Calculated properties

## scandium(III) oxide (Sc2O3) (R-3c)
PBE results
unit-cell parameter a: 5.372 Å
c: 14.36 Å
volumetric mass density: 3.830 g/cm3
average nearest-neighbor distance: 2.079 Å
average nearest-neighbor distance around Sc (CN = 6): 2.147 Å
observed: Sc2O3 (body-centred cubic, Ia-3): density 3.864 g/cm³

## PtCdSb3 (I4mm), sheet, 3 layers
r2SCAN results
remark: doubtful
work function Φ: 4.5 eV

## bismuth orthoniobate (BiNbO4) (P2/c)
MACE-MPA-0+D3(BJ) (machine-learned potential) results
lowest optical phonon frequency at Γ (imaginary shown as negative): 71.31 cm⁻¹

## MnCoPdNi (Pmm2)
MACE-MPA-0 (machine-learned potential) results
lowest optical phonon frequency at Γ (imaginary shown as negative): 124.2 cm⁻¹

## Cs5RbAu2Ge8 (Pm)
PBEsol results
excess enthalpy over a mechanical mixture of Pmmn Rb3AuGe4 and Pmmn Cs3AuGe4: 0.619 meV/atom

## IrCo2 (Immm), (100) surface, film thickness 3.9 Å
revPBE results
remark: doubtful
work function Φ: 4.5 eV

## ZrPtGe (F-43m), (110) surface, film thickness 4.3 Å
PBEsol results
remark: doubtful: the gap is so narrow that the bands may be crossed or inverted
calculated direct gap E_g,dir: 0.284 eV

## ordered In0.25Al0.75N (P3m1)
PBEsol results
unit-cell parameter a: 3.207 Å
c: 10.46 Å
volumetric mass density: 4.487 g/cm3
average nearest-neighbor distance: 1.914 Å
shortest nearest-neighbor distance: 1.873 Å

## manganese monosulfide (MnS) (I-4m2), Bi_Mn, substituted fraction x = 1/16
PBE results
total spin moment m_s of the cell: 4 μ_B
maximum atom-resolved spin moment: 3.840 μ_B

## scandium orthoaluminate (ScAlO3) (C2/m)
LDA results
remark: doubtful: it includes the strain energy of another functional's geometry
heat of formation: -3.5 eV/atom

## rock-salt hafnium mononitride, (001) surface, film thickness 6.8 Å
PBE results
average nearest-neighbor distance: 2.212 Å
film thickness t from the outermost nuclear positions: 4.751 Å
shortest nearest-neighbor distance: 2.142 Å

## orthorhombic platinum monosilicide, (010) surface, film thickness 7.3 Å
PBE results
work function Φ: 4.9 eV
observed: PtSi (Pnma): work function 5.4 eV (300 K)

## tantalum monocarbide (TaC) (P63mc), B_C (site 1 of 2), substituted fraction x = 1/16
PBE results
density of states N(E) averaged over approximately E_F ± 0.4 eV: 0.368 states/eV per atom

## Li2AuP (P-3m1), under +1.2% of biaxial strain in the (0001) plane (on the ordered crystal's own axes)
RPBE+D3 results
density of states N(E) averaged over approximately E_F ± 0.4 eV: 0.080 states/eV per atom

## ordered NbAs0.5P0.5 (Imm2)
LDA results
remark: doubtful
density of states N(E) averaged over approximately E_F ± 0.2 eV: 0.186 states/eV per atom
average electron speed at the Fermi level: 3.063 10⁵ m/s

## ordered Na1.5Li0.5CO3 (Cm)
r2SCAN+D3(BJ) results
calculated energy band gap: 4.6 eV

## BaAl4 (I4/mmm), neutral Al_i, Ba-rich limit, 25-atom supercell
PBE results
remark: doubtful: it includes the strain energy of another functional's geometry
defect formation enthalpy ΔH_f: 3.3 eV

## LaSbO4 (Pbcn), Ta substituting for Sb, 1 in 8
PBEsol results
unit-cell parameter a: 5.400 Å
lattice parameter b: 12.92 Å
c: 5.140 Å
average distance from the dopant site to its 6 nearest neighbors: 2.001 Å
volume change per atom: -0.239 %

## Bi2InSbTe6 (Pm), ultrathin sheet, 2-layer stack
PBE+D3 results
remark: doubtful
ionization potential (IP): 5.1 eV

## alpha-elemental tin (Fd-3m), Si_Sn, substituted fraction x = 1/32
PBEsol results
remark: doubtful
density of states N(E) averaged over approximately E_F ± 0.4 eV: 0.088 states/eV per atom

## chalcopyrite ZnSnP2 (I-42d)
CHGNet 0.3.0 (machine-learned potential) results
V/N: 23 Å^3/atom

## wurtzite GaP (P63mc), (10-10) surface, 10.1 Å film
PBE results
CBM depth below vacuum: 3.8 eV
observed: GaP (F-43m): electron affinity 4 eV (300 K)

## Al2CS (P3m1)
PET-MAD-S 1.6+D3(BJ) (machine-learned potential) results
heat of formation: -0.6 eV/atom

## IrCo2Pt (I-4m2), (100) surface, film thickness 5.5 Å
PBEsol results
E_surf: 2.8 J/m^2

## PbSnSe2Te (R3m), ultrathin sheet, 1 ML
PBE results
remark: doubtful: it includes the strain energy of another functional's geometry
heat of formation: -0.3 eV/atom

## chalcopyrite copper gallium selenide, (110) surface, film thickness 4.0 Å
PBE+D3 results
ionization potential (IP): 5.4 eV

## ordered In0.3Ga0.5Al0.2Sb (Pm)
r2SCAN+D3(BJ) results
remark: doubtful: the gap is so narrow that the bands may be inverted
electron effective mass: 0.03 mₑ

## HfSnS4 (C2/m), sheet, 1 layer
rev-vdW-DF2 results
average nearest-neighbor distance: 2.555 Å
vertical height h between the lowest and highest atoms: 2.943 Å
unit-cell parameter a: 3.638 Å
lattice parameter b: 6.381 Å

## In3P2As (I4/mmm), (100) surface, film thickness 7.8 Å
LDA results
work function Φ: 5.0 eV

## Pb3SSeTe (P3m1), (11-20) surface, film thickness 8.6 Å
LDA results
average nearest-neighbor distance: 2.794 Å
film thickness t from the outermost nuclear positions: 6.764 Å
shortest nearest-neighbor distance: 2.705 Å

## NbMo2 (P-3m1)
PET-MAD-S 1.6 (machine-learned potential) results
V/N: 17 Å^3/atom

## TiPS3 (R-3)
PBE+D3(BJ) results
unit-cell parameter a: 5.870 Å
c: 18.21 Å
volumetric mass density: 3.208 g/cm3
average nearest-neighbor distance: 2.149 Å
mean interlayer distance: 6.071 Å